Computed values

[PBEsol + transition-state theory with r2SCAN vibrations] WSi2 (I4/mmm), stoichiometric crystal (remark: the same calculation in r2SCAN missed its lab check on diffusion in compounds; may not be converged with the cell's size; a lower path may exist): Ea(Df.u., ⊥ c, 300 °C) for net transport of whole formula units, non-tracer = 6.35 eV, log10 D of whole formula units (D in cm²/s, net transport, not tracer) at 100 °C, perpendicular to the c axis = -84.4, log10 D of whole formula units (D in cm²/s, net transport, not tracer) at 300 °C, perpendicular to the c axis = -54.5, log10 D of whole formula units (D in cm²/s, net transport, not tracer) at 400 °C, perpendicular to the c axis = -46.2